Calculations on orthorhombic Au$_3$Zn intermetallic (space group Cmce) (r2SCAN-relaxed structure, c < b < a) with PBEsol + Boltzmann transport with a constant mean free path (remark: the same calculation in r2SCAN missed its lab check) yield a Hall carrier concentration n$_H$ at 295 K (from the magnitude of the mean R$_H$) of 1.36 ×10²² cm⁻³ and a Hall mobility at 295 K divided by the mean free path in nm of 2.31 cm²/Vs. With r2SCAN + SOC + Boltzmann transport with a constant mean free path, we obtain for LaMo6S8 (space group R-3) (r2SCAN structure) (remark: the same calculation in r2SCAN missed its lab check; so anisotropic that a polycrystal's value can lie far from the mean) a Hall carrier concentration n$_H$ at 295 K (from the magnitude of the mean R$_H$) of 0.441 ×10²² cm⁻³ and a Hall mobility at 295 K divided by the mean free path in nm of 2.83 cm²/Vs. With r2SCAN + SOC + Boltzmann transport with a constant mean free path, we obtain for orthorhombic Y$_4$C$_5$ (yttrium carbide) (space group Pbam) (relaxed using the r2SCAN functional, c the shortest axis and b the longest) (remark: the same calculation in r2SCAN missed its lab check) a Hall carrier concentration n$_H$ at 295 K (from the magnitude of the mean R$_H$) of 4.04 ×10²² cm⁻³ and a Hall mobility at 295 K divided by the mean free path in nm of 0.727 cm²/Vs. With HSE06 + Boltzmann transport with a constant mean free path, we obtain for hexagonal YMgZn intermetallic (space group P-62m) (cell and coordinates from the r²SCAN meta-GGA) (remark: the same calculation in r2SCAN missed its lab check; so anisotropic that a polycrystal's value can lie far from the mean) a Hall carrier concentration n$_H$ at 295 K (from the magnitude of the mean R$_H$) of 1.69 ×10²² cm⁻³ and a Hall mobility at 295 K divided by the mean free path in nm of 2.24 cm²/Vs.